{"compound": "orthorhombic Cs2PdS2 (cesium palladium sulfide)", "space_group": "No. 71", "method": "r2SCAN", "remark": "doubtful", "CBM effective mass [mₑ]": 1.45}
{"compound": "rhombohedral Li4SrAs2 (lithium strontium arsenide)", "space_group": "No. 166", "method": "r2SCAN", "CBM effective mass [mₑ]": 0.41}
{"compound": "trigonal SnZr2S3Se3", "space_group": "No. 156", "method": "r2SCAN+D3(BJ)", "CBM effective mass [mₑ]": 0.48}
{"compound": "orthorhombic SrAg2SiS4", "space_group": "No. 23", "method": "optB88-vdW", "CBM effective mass [mₑ]": 0.25}
{"compound": "trigonal MgHg2Zn3Te6 (magnesium mercury zinc telluride)", "space_group": "No. 156", "method": "r2SCAN", "CBM effective mass [mₑ]": 0.08}
{"compound": "orthorhombic Ca3MgAsSe2Cl", "space_group": "No. 71", "method": "r2SCAN", "remark": "doubtful", "CBM effective mass [mₑ]": 0.34}
{"compound": "orthorhombic Zn4SSe2Te", "space_group": "No. 25", "method": "LDA", "CBM effective mass [mₑ]": 0.09}
{"compound": "monoclinic InWN3 (indium tungsten nitride)", "space_group": "No. 11", "method": "HSE06", "CBM effective mass [mₑ]": 0.81}
{"compound": "orthorhombic Li2SnSSe2", "space_group": "No. 44", "method": "MS0", "remark": "doubtful", "CBM effective mass [mₑ]": 0.34}
{"compound": "KBaAs", "space_group": "P63/mmc", "method": "optPBE-vdW", "CBM effective mass [mₑ]": 0.19}
{"compound": "tetragonal AgAuAlGaSe4", "space_group": "No. 82", "method": "HSE06", "CBM effective mass [mₑ]": 0.11}
{"compound": "monoclinic TaNb2Se6H3", "space_group": "No. 8", "method": "LDA", "remark": "doubtful", "CBM effective mass [mₑ]": 0.58}
{"compound": "tetragonal CdInGaTe4 (cadmium indium gallium telluride)", "space_group": "No. 82", "method": "r2SCAN", "CBM effective mass [mₑ]": 0.14}
{"compound": "triclinic ScBr2Cl", "space_group": "No. 1", "method": "r2SCAN", "remark": "doubtful", "CBM effective mass [mₑ]": 2.70}
{"compound": "tetragonal Mg2HgZnTe4 (magnesium mercury zinc telluride)", "space_group": "No. 115", "method": "BEEF-vdW", "CBM effective mass [mₑ]": 0.10}
{"compound": "tetragonal Ba3BeN2O", "space_group": "No. 123", "method": "rMGGAC", "CBM effective mass [mₑ]": 0.53}